Simulation summary

Ba–Re pair (neutral atoms, isolated), lowest electronic state found, head-on collision, vs. center-of-mass energy / scalar-relativistic CCSD(T) (remark: not checked against measurements) / minimum internuclear distance at a collision energy of 300 eV: 1.019 Å
C–Sc pair (neutral atoms, isolated), lowest electronic state found, head-on collision, vs. center-of-mass energy / scalar-relativistic ωB97M-V (remark: not checked against measurements) / minimum internuclear distance at a collision energy of 1000 eV: 0.3238 Å / minimum internuclear distance at a collision energy of 3000 eV: 0.1955 Å
an isolated pair of neutral Zr and Cs atoms, lowest electronic state found, head-on collision, by centre-of-mass energy / scalar-relativistic PBE0 (remark: not checked against measurements) / minimum internuclear distance at a collision energy of 1 eV: 2.369 Å / minimum internuclear distance at a collision energy of 3 eV: 2.163 Å / minimum internuclear distance at a collision energy of 10 eV: 1.886 Å / minimum internuclear distance at a collision energy of 30 eV: 1.603 Å / minimum internuclear distance at a collision energy of 100 eV: 1.275 Å / minimum internuclear distance at a collision energy of 300 eV: 0.979 Å
an isolated pair of neutral Rb and Rh atoms, lowest electronic state found, head-on collision, by centre-of-mass energy / scalar-relativistic LDA (remark: not checked against measurements) / minimum internuclear distance at a collision energy of 1000 eV: 0.658 Å / minimum internuclear distance at a collision energy of 3000 eV: 0.4684 Å
an isolated pair of neutral Ar and Se atoms, lowest electronic state found, head-on collision, by centre-of-mass energy / scalar-relativistic MP2 (remark: not checked against measurements) / minimum internuclear distance at a collision energy of 1000 eV: 0.528 Å
an isolated pair of neutral Mo and Sn atoms, lowest electronic state found, head-on collision, by centre-of-mass energy / scalar-relativistic ωB97M-V (remark: not checked against measurements) / minimum internuclear distance at a collision energy of 1 eV: 2.089 Å / minimum internuclear distance at a collision energy of 3 eV: 1.963 Å / minimum internuclear distance at a collision energy of 10 eV: 1.754 Å / minimum internuclear distance at a collision energy of 30 eV: 1.513 Å / minimum internuclear distance at a collision energy of 100 eV: 1.211 Å / minimum internuclear distance at a collision energy of 300 eV: 0.945 Å
Rb–In pair (neutral atoms, isolated), lowest electronic state found, head-on collision, vs. center-of-mass energy / scalar-relativistic CCSD(T) (remark: not checked against measurements) / minimum internuclear distance at a collision energy of 1 eV: 2.538 Å / minimum internuclear distance at a collision energy of 3 eV: 2.235 Å / minimum internuclear distance at a collision energy of 10 eV: 1.861 Å / minimum internuclear distance at a collision energy of 30 eV: 1.529 Å / minimum internuclear distance at a collision energy of 100 eV: 1.193 Å / minimum internuclear distance at a collision energy of 300 eV: 0.930 Å
Ga–Rb pair (neutral atoms, isolated), lowest electronic state found, head-on collision, vs. center-of-mass energy / scalar-relativistic MP2 (remark: not checked against measurements) / minimum internuclear distance at a collision energy of 1000 eV: 0.608 Å / minimum internuclear distance at a collision energy of 3000 eV: 0.4226 Å
Na–Tc pair (neutral atoms, isolated), lowest electronic state found, head-on collision, vs. center-of-mass energy / scalar-relativistic LDA (remark: not checked against measurements) / minimum internuclear distance at a collision energy of 1 eV: 1.941 Å / minimum internuclear distance at a collision energy of 3 eV: 1.763 Å / minimum internuclear distance at a collision energy of 10 eV: 1.480 Å / minimum internuclear distance at a collision energy of 30 eV: 1.233 Å / minimum internuclear distance at a collision energy of 100 eV: 0.947 Å / minimum internuclear distance at a collision energy of 300 eV: 0.700 Å
Se–Y pair (neutral atoms, isolated), lowest electronic state found, head-on collision, vs. center-of-mass energy / scalar-relativistic r²SCAN (remark: not checked against measurements) / minimum internuclear distance at a collision energy of 1 eV: 1.842 Å / minimum internuclear distance at a collision energy of 3 eV: 1.782 Å / minimum internuclear distance at a collision energy of 10 eV: 1.641 Å / minimum internuclear distance at a collision energy of 30 eV: 1.422 Å / minimum internuclear distance at a collision energy of 100 eV: 1.127 Å / minimum internuclear distance at a collision energy of 300 eV: 0.863 Å
C–Mg pair (neutral atoms, isolated), lowest electronic state found, head-on collision, vs. center-of-mass energy / scalar-relativistic CCSD(T) (remark: not checked against measurements) / minimum internuclear distance at a collision energy of 1 eV: 1.579 Å / minimum internuclear distance at a collision energy of 3 eV: 1.466 Å / minimum internuclear distance at a collision energy of 10 eV: 1.245 Å / minimum internuclear distance at a collision energy of 30 eV: 0.936 Å / minimum internuclear distance at a collision energy of 100 eV: 0.646 Å / minimum internuclear distance at a collision energy of 300 eV: 0.4488 Å
N–K pair (neutral atoms, isolated), lowest electronic state found, head-on collision, vs. center-of-mass energy / scalar-relativistic r²SCAN (remark: not checked against measurements) / minimum internuclear distance at a collision energy of 1000 eV: 0.334 Å / minimum internuclear distance at a collision energy of 3000 eV: 0.2022 Å